| crystal | symmetry | case | functional | result | experimental value |
|---|---|---|---|---|---|
| Ti10Ga3PbSnC6 | P3m1 | - | DFT (PBEsol) | theoretical density 6.30 g/cm3; energy relative to competing phases 43 meV/atom; DOS at the Fermi level 0.28 per eV per atom | - |
| Ni5Pt3 | P2/m | - | DFT (r2SCAN) | theoretical density 14.46 g/cm3; energy relative to competing phases 14 meV/atom; cohesive energy 5.11 eV atom⁻¹; DOS at the Fermi level 0.84 per eV per atom | - |
| MoFe17NiAs10 | P2, No. 3 | - | DFT (r2SCAN) | theoretical density 7.48 g/cm3; energy relative to competing phases 76 meV/atom; cohesive energy 4.11 eV atom⁻¹; DOS at the Fermi level 0.52 per eV per atom | - |
| Be2SnSiAs4 | Pc, No. 7 | - | DFT (r2SCAN) | theoretical density 4.69 g/cm3; energy relative to competing phases 19 meV/atom; cohesive energy 3.62 eV atom⁻¹ | - |
| Li3Sc5Co4 | P4/mmm | - | DFT (r2SCAN) | theoretical density 3.75 g/cm3; energy relative to competing phases 2 meV/atom; cohesive energy 3.84 eV atom⁻¹; DOS at the Fermi level 0.39 per eV per atom | - |
| Ca2As2O7 | Pnma | - | DFT (r2SCAN) | theoretical density 3.62 g/cm3; energy relative to competing phases 18 meV/atom; cohesive energy 4.97 eV atom⁻¹ | - |
| AgVO3 | R3m, No. 160 | - | r2SCAN+U | theoretical density 6.12 g/cm3; energy relative to competing phases 104 meV/atom | AgVO3 (orthorhombic): density = 5200 kg/m³, or 5.2 g/cm³ |
| CsB3H | I4/mmm, No. 139 | - | DFT (PBEsol) | theoretical density 3.71 g/cm3; energy relative to competing phases -65 meV/atom | - |
| Ba3Th3Ni2Zn4Si6 | C2/m, No. 12 | - | DFT (r2SCAN) | theoretical density 6.60 g/cm3; energy relative to competing phases 52 meV/atom; cohesive energy 4.32 eV atom⁻¹; DOS at the Fermi level 0.56 per eV per atom | - |
| MgRhGa2 | Cmcm, No. 63 | - | DFT (r2SCAN) | theoretical density 7.01 g/cm3; energy relative to competing phases 44 meV/atom; cohesive energy 3.74 eV atom⁻¹; DOS at the Fermi level 0.34 per eV per atom | - |
| Ag2Al2SeS3 | C2 | - | r2SCAN+rVV10 | theoretical density 4.25 g/cm3; energy relative to competing phases 3 meV/atom; cohesive energy 4.07 eV atom⁻¹ | - |
| Co2Sc2O7 | Fd-3m, No. 227 | - | DFT (r2SCAN) | theoretical density 5.00 g/cm3; energy relative to competing phases 23 meV/atom; cohesive energy 5.74 eV atom⁻¹ | - |
| CuHg2AlTe4 | I-4, No. 82 | - | r2SCAN+rVV10 | theoretical density 6.81 g/cm3; energy relative to competing phases -5 meV/atom; cohesive energy 2.71 eV atom⁻¹ | - |
| YNiSi | P63/mmc | no spin | DFT (r2SCAN) | theoretical density 5.36 g/cm3; cohesive energy 5.30 eV atom⁻¹; DOS at the Fermi level 0.855 per eV per atom | - |
| AgInO2 | R-3m, No. 166 | without spin polarization | DFT (r2SCAN) | theoretical density 7.97 g/cm3; DOS at the Fermi level 0.042 per eV per atom | - |
| Sr3TeO6 | R-3, No. 148 | - | DFT (r2SCAN) | theoretical density 4.99 g/cm3; energy relative to competing phases 38 meV/atom; cohesive energy 4.99 eV atom⁻¹ | - |